r2SCAN+D3(BJ) gives TaF3Br (space group C2/m, monoclinic) an avg. 1NN shell distance (F site) of 1.985 Å.
HSE06+D3 gives C5H5FIN (space group P21/m, monoclinic) an avg. 1NN shell distance (F site) of 1.322 Å.
rVV10 gives C6H6FNO (space group P21, monoclinic) an avg. 1NN shell distance (F site) of 1.379 Å.
r2SCAN+D3(BJ) predicts that C10F8N2 (space group P21/c, monoclinic) has an avg. 1NN shell distance (F site) of 1.333 Å.